Calculations on a sheet of CuCrTe2 in P-4m2 (1 layer) with rev-vdW-DF2 yield a DOS near E_F (about ±0.2 eV) of 0.723 states/eV per atom, a near-E_F spin polarization of 99.95 % and a largest local magnetic moment (spin contribution) of 2.950 Bohr magnetons.

Calculations on CoNiAl2 in P4/mmm with LDA yield a DOS near E_F (about ±0.2 eV) of 0.679 states/eV per atom, an average band velocity magnitude at E_F of 3.320 10⁵ m/s and a largest local magnetic moment (spin contribution) of 0.000 Bohr magnetons.